Calculated properties

Sr/Hf co-doped BaTiO3 perovskite (2 Sr replacing Ba and 2 Hf replacing Ti per 8 f.u.), disorder modeled by one quasirandom supercell at zero stress | HSE06 on r²SCAN+rVV10 geometries (remark: not checked against measurements) | energy of formation from the perovskites, 0.75 BaTiO3 + 0.25 SrHfO3: -7.2 meV per formula unit